{"compound": "ordered Hf0.5Ti0.5N", "space_group": "P4/mmm", "system": "[100]–[001] shear strain: +3.6%", "method": "DFT (PBEsol)", "DOS near E_F (about ±0.2 eV) [states/eV per atom]": 0.399, "average electron speed at the Fermi level [10⁵ m/s]": 7.480}
{"compound": "Fe (iron)", "space_group": "Im-3m", "system": "+1.6% (001) biaxial strain", "method": "WC", "DOS near E_F (about ±0.2 eV) [states/eV per atom]": 0.936, "average electron speed at the Fermi level [10⁵ m/s]": 4.317, "spin polarization around the Fermi energy [%]": 40.15, "maximum local spin moment [μ_B]": 2.055, "observed": "unstrained Fe (bcc, Im-3m): ordered moment = 2.2 μB (for Fe, 0 K, neutron diffraction)"}